Simulation summary

Calculations on Si replacing Al at the (211) twin in θ CuAl2 (one Al atom replaced by solute per 0.74 nm² of GB, 3.0 Å from the boundary plane) with r2SCAN (remark: not checked against measurements) yield an energy change on moving the solute from a substitutional site in bulk CuAl2 to the segregation site of 0.02 eV.